TASK run on O vacancy with 2 added H atoms near the amorphous Al2O3/amorphous SiO2 interface, a-Al2O3 side of interface 1, d = 2.6 Å (remark: one site in one model; shallow levels aren't counted; the passivant doesn't stay bonded at the defect; includes a wider rearrangement of the stack) finished: thermodynamically stable charge state with EF at the valence band maximum of amorphous Al2O3 = 4 e, most stable charge state when EF lies at the CBM of a-Al2O3 = 0.00 e